Calculated properties

Compound	Case	Theory	Remark	Result
gas-phase reaction Zn(allyl)Cl → ZnCl + allyl	-	r2SCAN-D4//PBE0-D3(BJ)	not checked against measurements	bond dissociation energy at 298 K (as an enthalpy) 217.4 kJ/mol
[NbO(O2)(OH)(H2O)3](aq)	distorted pentagonal bipyramidal, singlet, ligand bound by 2 O; ligand, in any protonation state: peroxide	ωB97M-V/SMD//B3LYP-D4 with no outer waters	-	partial charge on Nb from IAO population analysis 1.73 e; sum of IAO partial charges over the atoms of the O2 ligand -1.02 e; net charge on the oxo O atom from IAO population analysis -0.72 e; intrinsic atomic orbital (IAO) charge of the hydroxo ligand -0.51 e; ⟨q_IAO⟩ of the H₂O ligands 0.17 e; most positive H atomic charge (IAO) 0.443 e